{"compound": "monoclinic InGa3Se3S", "space_group": "No. 6", "method": "r²SCAN+D4+SOC", "electron effective mass [mₑ]": 0.17}
{"compound": "triclinic HgI2Cl", "space_group": "No. 1", "system": "Te substitutional on I (site 3 of 4), 1 in 16", "method": "r²SCAN+D4", "calculated largest eigenvalue gap in the neighborhood of the Fermi level [eV]": 0.945, "calculated occupied-unoccupied gap [eV]": 0.945}
{"compound": "tetragonal Sr2Pt3AuSi4", "space_group": "No. 115", "system": "Ga substitutional on Au, 1 in 4", "method": "r²SCAN+rVV10", "mean density of states in a window of roughly ±0.4 eV centred on EF [states/eV per atom]": 0.379}
{"compound": "tetragonal Zr8Ga3Co", "space_group": "No. 89", "method": "r2SCAN meta-GGA", "formation energy per atom [eV per atom]": -0.41}